Calculated properties

Calculations on a surface Hf atom (bonded to 6 O, and to O of the adsorbate; 1.1 Å below the adsorbate-free surface's top heavy atom) beside intact adsorbed EtOH on hydroxylated m-HfO2(001) slab with 7.6 bridge-bonded OH per nm² of surface (coverage 0.95 × 10¹⁴ cm⁻²) with r²SCAN on r²SCAN+rVV10 geometries yield a Bader charge of Hf (ground state) of 2.64 e and a Bader charge of Hf (with the core hole, counting its charge) of 2.80 e.